formula, symmetry, functional, shear modulus–atomic spacing product normalised to the RPA surface energy γ_RPA
ZrGaAl2, I4/mmm, "derived from r2SCAN, and from the RPA on the lowest face (on RPBE's orbitals, with r2SCAN's relaxation)", 13.7